Simulation summary

formula	system	method	remark	partial charge of the attacked selenium from Bader analysis [e]	Bader charge on the leaving Se atom [e]	q_Bader(Cl of the molecule) [e]	net Bader charge on the transferring H [e]
amorphous phase of As2Se3	reaction Se-Se + HCl → Se-Cl + H-Se of one molecule with one Se-Se bond, at one 2.35 Å bond picked as typical, with the attacked Se bonded to 1 Se and 1 As, and the leaving Se to 1 Se and 1 As at an angle of 103° to the bond, at the transition state	r²SCAN+rVV10	a learned potential made the glass; other bonds change too	-0.12	-0.10	-0.55	-0.02